Simulation summary

| formula | case | theory | remark | result |
|---|---|---|---|---|
| initially bare amorphous Al2O3, after adsorbing 5.4 HCl per nm² | 1.11 nm² cell | r²SCAN+rVV10 | a rebuilt layer, which a real surface needn't reach; from a provisional projection; one patch of a glass that a learned potential made | mean Al–O back-bond ICOHP on the unmodified surface (bonds that stay intact, surface Al later lifted and bonded to 2 added Cl) -6.00 eV |
| (111)-oriented bixbyite In<sub>2</sub>O<sub>3</sub> with 5.1 oxygen atoms per nm² of its clean surface exchanged for fluorine at 2 F per O | 1.78 nm² cell | r²SCAN+rVV10 | a rebuilt layer, which a real surface needn't reach; from a provisional projection | initial mean ICOHP of intact In–O backbonds, surface In later bonded to 2 added F -3.58 eV; final-state average ICOHP of the unbroken back bonds to O of surface In atoms having 2 added F neighbours -3.55 eV |
| initially bare (110)-oriented rutile GeO<sub>2</sub> after a surface uptake of 0.9 × 10¹⁴ HF/cm² | 1.07 nm² cell | r²SCAN+rVV10 | from a provisional projection; sensitive to the slab's thickness | initial mean ICOHP of intact Ge–O backbonds, surface Ge later bonded to 1 added F -6.25 eV; final-state average ICOHP of the unbroken back bonds to O of surface Ge atoms having 1 added F neighbours -5.41 eV |